Computed values

r²SCAN gives the (10-10) surface of Sr2LaTe3 (P-3m1) (11.9 Å film) a density of states within about 0.2 eV of the Fermi level of 0.525 states/eV per atom. r²SCAN predicts that the (010) face of VHf3NbC5 (Imm2) (4.5 Å slab) (remark: doubtful) has a density of states within about 0.2 eV of the Fermi level of 0.416 states/eV per atom. r²SCAN predicts that the (010) face of Cr2Pd6Ni (Fmmm) (11.1 Å slab) (remark: not the ground state) has a density of states within about 0.2 eV of the Fermi level of 1.020 states/eV per atom, a spin polarisation near the Fermi level of 28.86 % and a largest spin moment on one atom of 3.060 μB. r²SCAN predicts that the (100) face of uranium nitride chloride (UNCl) (P4/nmm) (15.3 Å slab) (remark: doubtful) has a density of states within about 0.2 eV of the Fermi level of 0.446 states/eV per atom and a spin polarisation near the Fermi level of 100 %. vdW-DF3-opt1 gives the (101) face of La4Y4Sc (I4/mmm) (9.1 Å slab) a density of states within about 0.2 eV of the Fermi level of 2.061 states/eV per atom. PBEsol predicts that the (010) surface of Ir2Sn3 (C2/c) (12.0 Å film) has a density of states within about 0.2 eV of the Fermi level of 0.399 states/eV per atom. HSE06 predicts that the (110) face of half-Heusler ZrRuSb (15.5 Å slab) has a density of states within about 0.2 eV of the Fermi level of 0.789 states/eV per atom. HSE06 gives the (110) face of ordered Hf0.5Zr0.5Ag (P4mm) (12.1 Å slab) a density of states within about 0.2 eV of the Fermi level of 0.496 states/eV per atom.